Simulation summary

We ran r2SCAN on the (110) RuBa2NaO6 surface (space group Fm-3m, No. 225) (t_film = 11.6 Å) and found that its near-Fermi-level density of states (DOS, window half-width ≈ 0.2 eV) is 0.390 states/eV per atom, its DOS spin polarization near EF is 99.44 % and its highest spin moment of any atom is 0.694 Bohr magnetons.
We ran MS-B86bl on the (101) Cu2PSe4 surface (space group I-42m, No. 121) (t_film = 14.5 Å) and found that its near-Fermi-level density of states (DOS, window half-width ≈ 0.2 eV) is 0.848 states/eV per atom.
We ran HSE06 on the (11-20) Sn2AgSb surface (space group R-3m, No. 166) (t_film = 4.2 Å) and found that its near-Fermi-level density of states (DOS, window half-width ≈ 0.2 eV) is 0.366 states/eV per atom.
We ran HISS on CoRuNb (space group P6_3/mmc, No. 194) and found that its near-Fermi-level density of states (DOS, window half-width ≈ 0.2 eV) is 0.417 states/eV per atom.
We ran HLE17 on a (001)-oriented slab of TiDyGe (≈8 Å thick, Dy → Lu substitution at the outermost Dy sites) and found that its near-Fermi-level density of states (DOS, window half-width ≈ 0.2 eV) is 0.561 states/eV per atom.
When the (110) AlFe5Si4 surface (space group P4/mmm, No. 123) (t_film = 7.8 Å) is calculated with r2SCAN, the near-Fermi-level density of states (DOS, window half-width ≈ 0.2 eV) is 0.743 states/eV per atom.
We ran PBEsol on the (10-10) Ga4CuNi2Y surface (space group R-3m, No. 166) (t_film = 3.5 Å) and found that its near-Fermi-level density of states (DOS, window half-width ≈ 0.2 eV) is 0.754 states/eV per atom.
When the (11-20) AlZnPdBa surface (space group R3m, No. 160) (t_film = 10.9 Å) is calculated with r2SCAN, the near-Fermi-level density of states (DOS, window half-width ≈ 0.2 eV) is 0.624 states/eV per atom.